Simulation summary

Task: estimate the DD-PBE0 result for H_i in a-In-Si-O (In:Si = 5:1) (average over sites) (remark: a learned potential made the glass; leaves out levels buried in the valence band, so may be too shallow).
Answer: filled Kohn-Sham level of H relative to the conduction band minimum (charge -1) -2.88 eV

Task: estimate the HSE06 (relaxed in HSE06) result for H at an interstitial site in amorphous In-Si-Zn oxide (In:Si:Zn = 3:1:2 at. ratio) (average over sites) (remark: a learned potential made the glass; probably too shallow; leaves out levels buried in the valence band, so may be too shallow).
Answer: filled Kohn-Sham level of H relative to the conduction band minimum (charge -1) -2.13 eV

Task: estimate the hybrid DFT (HSE06) result for H_i in a-In-Ta-O (In:Ta = 5:1) (average, 3 sites, each with 1 In + 1 Ta around it) (remark: a learned potential made the glass; probably too shallow; leaves out levels buried in the valence band).
Answer: filled Kohn-Sham level of H relative to the conduction band minimum (charge -1) -2.25 eV

Q: What does DD-PBE0 give for H_i in a-In-Si-O (In:Si = 14:1) (average over sites) (remark: a learned potential made the glass; leaves out levels buried in the valence band, so may be too shallow)?
A: The filled Kohn-Sham level of H relative to the conduction band minimum (charge -1) is -2.19 eV.